Calculated properties

La<sub>2</sub>Bi<sub>4</sub>O<sub>9</sub> (space group C2) by r2SCAN+rVV10 => formation energy -2.1 eV per atom
Co<sub>4</sub>Ni<sub>5</sub>Ge (space group Cmmm) by DFT-r2SCAN => formation energy -0.1 eV per atom